Formula & System & Theory & Remark & Result \\
\hline
clean Rh(111) & surface Rh atom (bonded to 9 Rh, and to S of the adsorbate; 0.1 Å above the adsorbate-free surface's top heavy atom; one of 3 alike) beside reacted SOCl2 (split into OS (on Rh) and 2 × Cl (on Rh)), surface coverage 1.01 nm⁻² & r²SCAN on r²SCAN+rVV10 geometries & other products may be lower & Bader charge of Rh (ground state) 0.02 e; Bader charge of Rh (with the core hole, counting its charge) -0.09 e; range of the initial-state Rh 3d5/2 shifts over the like atoms (highest less lowest) 0.08 eV \\
isolated Rh adatom on free-standing 1H-phase monolayer MoS$_2$ with one S vacancy in the top surface, strained biaxially by +4% (tensile) & adsorption from the upper side, relaxed & r²SCAN+rVV10 & - & Bader charge of Rh -0.17 e; Hirshfeld moment of Rh 0.68 μB; net spin moment 1 μB; shortest Rh-Mo distance 2.50 Å \\